Hf4SnSe6Te4 in #156 was studied in r2SCAN+rVV10, where its volume equals 27.8 Å³ per atom. Hf3ScGe4Sb4 in #2 was studied in PBEsol, where its volume equals 20.3 Å³ per atom.